Simulation summary

B₅N₂P₂Sb [R3m] by r²SCAN → ΔHf 0.14 eV per atom
Al₆Ga₂Ir [P-62m] by mBEEF → ΔHf -0.32 eV per atom
Al₂In₄Y₃ [C2/m] by r²SCAN → ΔHf -0.55 eV per atom
SnZnO2 [P4mm] by r2SCAN+rVV10 → ΔHf -1.33 eV per atom